DFT results

## Sr6CaSn3N2 [Cmmm]
r²SCAN results
imaginary part of the interband dielectric function at 3 eV: 13
imaginary part of the interband dielectric function at 5 eV: 4.7

## orthorhombic Y-Au-Zn compound Y4Au3Zn [Pmm2]
r²SCAN results
imaginary part of the interband dielectric function at 3 eV: 4.9
imaginary part of the interband dielectric function at 5 eV: 6.8

## orthorhombic barium bismuth copper sulfide (BaBi2CuS4) [Cmcm]
r2SCAN+rVV10 results
imaginary part of the interband dielectric function at 3 eV: 16
imaginary part of the interband dielectric function at 5 eV: 7.2

## monoclinic Sr-Pd-Bi compound SrPd2Bi2 [P21/m]
r2SCAN+rVV10 results
imaginary part of the interband dielectric function at 0.5 eV: 74
imaginary part of the interband dielectric function at 0.75 eV: 48
imaginary part of the interband dielectric function at 1 eV: 29
imaginary part of the interband dielectric function at 1.25 eV: 20
imaginary part of the interband dielectric function at 1.5 eV: 15
imaginary part of the interband dielectric function at 2 eV: 8.6

## tetragonal Mg-Au-Bi compound Mg10AuBi4 [I4/m]
r2SCAN+rVV10 results
imaginary part of the interband dielectric function at 3 eV: 15
imaginary part of the interband dielectric function at 5 eV: 5.5

## LaSnTe [P4/nmm]
r2SCAN+rVV10 results
imaginary part of the interband dielectric function at 3 eV: 8.4
imaginary part of the interband dielectric function at 5 eV: 10

## hexagonal Re-Os compound ReOs3 [P63/mmc]
r²SCAN results
imaginary part of the interband dielectric function at 3 eV: 48
imaginary part of the interband dielectric function at 5 eV: 18

## tetragonal lanthanum indium germanide (La5In4Ge) [P4/mmm]
r²SCAN results
imaginary part of the interband dielectric function at 0.5 eV: 39
imaginary part of the interband dielectric function at 0.75 eV: 40
imaginary part of the interband dielectric function at 1 eV: 48
imaginary part of the interband dielectric function at 1.25 eV: 37
imaginary part of the interband dielectric function at 1.5 eV: 30
imaginary part of the interband dielectric function at 2 eV: 23

## orthorhombic Pt-Cu-Zn compound Pt6CuZn5 [Immm]
r²SCAN results
imaginary part of the interband dielectric function at 3 eV: 11
imaginary part of the interband dielectric function at 5 eV: 6.2

## Sc8As3PSe4 [R-3m]
r²SCAN results
imaginary part of the interband dielectric function at 3 eV: 7.9
imaginary part of the interband dielectric function at 5 eV: 10

## orthorhombic Sr-Cu-Al compound SrCu6Al [Immm]
r²SCAN results
imaginary part of the interband dielectric function at 3 eV: 5.7
imaginary part of the interband dielectric function at 5 eV: 4.5

## orthorhombic nickel boride (NiB) [Cmcm]
r²SCAN results
imaginary part of the interband dielectric function at 0.5 eV: 32
imaginary part of the interband dielectric function at 0.75 eV: 26
imaginary part of the interband dielectric function at 1 eV: 22
imaginary part of the interband dielectric function at 1.25 eV: 17
imaginary part of the interband dielectric function at 1.5 eV: 14
imaginary part of the interband dielectric function at 2 eV: 20

## rhombohedral Ce-Lu-Ru compound CeLu3Ru3 [R3m]
r²SCAN results
imaginary part of the interband dielectric function at 3 eV: 18
imaginary part of the interband dielectric function at 5 eV: 8.7

## tetragonal Hf-Ti-Nb-Rh compound HfTiNbRh [P4mm]
r²SCAN results
imaginary part of the interband dielectric function at 3 eV: 17
imaginary part of the interband dielectric function at 5 eV: 10

## rhombohedral Sc-Pd-Sn compound Sc2Pd3Sn2 [R3m]
r²SCAN results
imaginary part of the interband dielectric function at 0.5 eV: 44
imaginary part of the interband dielectric function at 0.75 eV: 27
imaginary part of the interband dielectric function at 1 eV: 13
imaginary part of the interband dielectric function at 1.25 eV: 13
imaginary part of the interband dielectric function at 1.5 eV: 12
imaginary part of the interband dielectric function at 2 eV: 19

## orthorhombic Pd-Ga-Sn compound PdGaSn [Pnma]
r²SCAN results
imaginary part of the interband dielectric function at 0.5 eV: 65
imaginary part of the interband dielectric function at 0.75 eV: 41
imaginary part of the interband dielectric function at 1 eV: 33
imaginary part of the interband dielectric function at 1.25 eV: 31
imaginary part of the interband dielectric function at 1.5 eV: 33
imaginary part of the interband dielectric function at 2 eV: 26

## tetragonal calcium platinum zinc silicide (Ca2Pt4ZnSi3) [P-4m2]
r²SCAN results
imaginary part of the interband dielectric function at 3 eV: 8.9
imaginary part of the interband dielectric function at 5 eV: 5.9

## CoRhPd2As2 [P-4m2]
r²SCAN results
imaginary part of the interband dielectric function at 3 eV: 16
imaginary part of the interband dielectric function at 5 eV: 7.7

## orthorhombic strontium nickel silicide (Sr3Ni3Si7) [Amm2]
r²SCAN results
imaginary part of the interband dielectric function at 0.5 eV: 73
imaginary part of the interband dielectric function at 0.75 eV: 50
imaginary part of the interband dielectric function at 1 eV: 34
imaginary part of the interband dielectric function at 1.25 eV: 23
imaginary part of the interband dielectric function at 1.5 eV: 15
imaginary part of the interband dielectric function at 2 eV: 12

## rhombohedral Pd6La2BSb [R-3m]
r²SCAN results
imaginary part of the interband dielectric function at 3 eV: 10
imaginary part of the interband dielectric function at 5 eV: 8.5

## monoclinic Ba-Au-Ga compound Ba2AuGa [P21/m]
r²SCAN results
imaginary part of the interband dielectric function at 0.5 eV: 52
imaginary part of the interband dielectric function at 0.75 eV: 37
imaginary part of the interband dielectric function at 1 eV: 21
imaginary part of the interband dielectric function at 1.25 eV: 19
imaginary part of the interband dielectric function at 1.5 eV: 18
imaginary part of the interband dielectric function at 2 eV: 12

## orthorhombic niobium arsenide (NbAs) [Pnma]
r²SCAN results
imaginary part of the interband dielectric function at 0.5 eV: 45
imaginary part of the interband dielectric function at 0.75 eV: 28
imaginary part of the interband dielectric function at 1 eV: 23
imaginary part of the interband dielectric function at 1.25 eV: 22
imaginary part of the interband dielectric function at 1.5 eV: 23
imaginary part of the interband dielectric function at 2 eV: 19

## trigonal nickel platinum oxide (NiPt2O6) [P-31m]
r2SCAN+U results
imaginary part of the interband dielectric function at 0.5 eV: 19
imaginary part of the interband dielectric function at 0.75 eV: 19
imaginary part of the interband dielectric function at 1 eV: 7.9
imaginary part of the interband dielectric function at 1.25 eV: 1.6
imaginary part of the interband dielectric function at 1.5 eV: 1.1
imaginary part of the interband dielectric function at 2 eV: 2.6

## Nb5Cu4Si4 [I4/m]
r²SCAN results
imaginary part of the interband dielectric function at 3 eV: 16
imaginary part of the interband dielectric function at 5 eV: 11

## orthorhombic Ba-Pd-Ga compound BaPdGa3 [Cmcm]
r²SCAN results
imaginary part of the interband dielectric function at 3 eV: 9.8
imaginary part of the interband dielectric function at 5 eV: 6.7

## hexagonal Y-Pd-Ga compound YPd3Ga2 [P63/mmc]
r²SCAN results
imaginary part of the interband dielectric function at 3 eV: 7.5
imaginary part of the interband dielectric function at 5 eV: 6.5

## rhombohedral cesium lithium gold antimonide (CsLiAuSb) [R3m]
r2SCAN+rVV10 results
imaginary part of the interband dielectric function at 0.5 eV: 12
imaginary part of the interband dielectric function at 0.75 eV: 7.2
imaginary part of the interband dielectric function at 1 eV: 5.8
imaginary part of the interband dielectric function at 1.25 eV: 5.2
imaginary part of the interband dielectric function at 1.5 eV: 6.8
imaginary part of the interband dielectric function at 2 eV: 8.4

## orthorhombic barium silver gallium silicide (BaAgGa2Si) [Imm2]
r²SCAN results
imaginary part of the interband dielectric function at 3 eV: 16
imaginary part of the interband dielectric function at 5 eV: 6.7

## rhombohedral Ca-Pt-Au compound Ca4Pt2Au [R-3m]
r²SCAN results
imaginary part of the interband dielectric function at 0.5 eV: 46
imaginary part of the interband dielectric function at 0.75 eV: 62
imaginary part of the interband dielectric function at 1 eV: 39
imaginary part of the interband dielectric function at 1.25 eV: 21
imaginary part of the interband dielectric function at 1.5 eV: 14
imaginary part of the interband dielectric function at 2 eV: 8.5

## tetragonal Sr-Ni-Cu compound SrNi2Cu4 [I4/mmm]
r²SCAN results
imaginary part of the interband dielectric function at 0.5 eV: 61
imaginary part of the interband dielectric function at 0.75 eV: 53
imaginary part of the interband dielectric function at 1 eV: 42
imaginary part of the interband dielectric function at 1.25 eV: 30
imaginary part of the interband dielectric function at 1.5 eV: 27
imaginary part of the interband dielectric function at 2 eV: 19

## orthorhombic La-Rh-Sn compound La5RhSn2 [Pbam]
r²SCAN results
imaginary part of the interband dielectric function at 3 eV: 12
imaginary part of the interband dielectric function at 5 eV: 9.0

## ZnGa8Al2 [P4/mmm]
r²SCAN results
imaginary part of the interband dielectric function at 0.5 eV: 341
imaginary part of the interband dielectric function at 0.75 eV: 173
imaginary part of the interband dielectric function at 1 eV: 99
imaginary part of the interband dielectric function at 1.25 eV: 61
imaginary part of the interband dielectric function at 1.5 eV: 37
imaginary part of the interband dielectric function at 2 eV: 17